DFT results

Formula & Symmetry & Case & experiment & Theory & Remark & Surface energy γ [J/m²] \\
\hline
(2 1 0)-oriented Ba$_{8}$Ca$_{3}$HgSe$_{4}$O$_{24}$ surface & Pm$\bar{3}$m, no. 221 & - & - & DFT (r2SCAN) & - & 1.02 \\
(01$\bar{1}$2)-oriented SiC surface & P$\bar{3}$m1, no. 164 & - & SiC (hexagonal, P63mc): mean surface energy = 3 J/m² & DFT (r2SCAN) & - & 3.36 \\
β-Li2TiO3 & C2/c & (13-3) surface & - & DFT (r2SCAN) & - & 0.86 \\
(1 0 1)-oriented Mg$_{5}$Ta$_{4}$O$_{15}$ surface & P1, no. 1 & - & - & DFT (r2SCAN) & - & 1.21 \\
(0 0 1)-oriented ordered Rb$_{0.5}$K$_{0.5}$Ti$_{2}$W$_{5}$Bi surface & P4mm, no. 99 & - & - & r2SCAN+rVV10 & - & 0.13 \\
(10$\bar{1}$0)-oriented Ba$_{2}$La$_{3}$Pd$_{9}$P$_{7}$ surface & P$\bar{6}$, no. 174 & - & - & r2SCAN+rVV10 & - & 1.07 \\
(01$\bar{1}$2)-oriented SrAg$_{2}$GeS$_{4}$ surface & P3$_{2}$21, no. 154 & - & - & r2SCAN+rVV10 & - & 0.56 \\
LiCa2AsSe & P63/mmc & (10-12) surface & - & r2SCAN+rVV10 & - & 0.92 \\
(3 3 1)-oriented CoBe$_{4}$Al surface & F$\bar{4}$3m, no. 216 & nonmagnetic calculation & - & DFT (r2SCAN) & may be polar & 2.78 \\
(0 1 1)-oriented PbAl$_{2}$O$_{4}$ surface & Ama2, no. 40 & - & - & DFT (r2SCAN) & - & 1.15 \\
(0 1 0)-oriented LiAl$_{2}$TaW$_{2}$N$_{6}$ surface & Cmc2$_{1}$, no. 36 & - & - & DFT (r2SCAN) & - & 2.30 \\
(1 1 2)-oriented HfPt$_{2}$ surface & I4/mmm, no. 139 & - & - & DFT (r2SCAN) & - & 1.75 \\